DFT-r2SCAN predicts that Rh5Zn2InB2 (P4/mbm) has an average Bader volume per Rh atom of 16.0 Å3, an average Bader volume per Zn atom of 11.8 Å3, an average Bader volume per In atom of 14.3 Å3 and an average Bader volume per B atom of 6.6 Å3.

DFT-r2SCAN predicts that Pd5Ag2Sn (I4/mmm) has an average QTAIM charge of Pd of -0.22 e, an average QTAIM charge of Ag of 0.10 e and an average QTAIM charge of Sn of 0.91 e.

DFT-r2SCAN gives ordered CaAuIn0.5Al1.5 (Cm) an average interband ε₂ between 800 and 2500 nm of 23.

DFT-r2SCAN gives PdPt7Bi2As2 (I4/mmm) a formation energy per atom of -0.25 eV/atom.